{"compound": "(110) ordered Hf₀.₅Ti₀.₅Si₂ surface", "space_group": "F222", "system": "4.3 Å film", "method": "DFT (PBE)", "mean nearest-neighbour (NN) spacing [Å]": 2.473, "height difference between the highest and lowest nuclei in the film [Å]": 3.090, "minimum interatomic distance [Å]": 2.403}
{"compound": "(112̄0) rosiaite-type PbSb₂O₆ surface", "system": "5.4 Å film", "method": "DFT (PBE)", "mean nearest-neighbour (NN) spacing [Å]": 1.991, "height difference between the highest and lowest nuclei in the film [Å]": 4.240, "minimum interatomic distance [Å]": 1.872}